Calculated properties

## N2 on clean W(110), undissociated, 0.88 molecules/nm²
rev-vdW-DF2 results
shortest N-W bond length between adsorbate and surface: 2.06 Å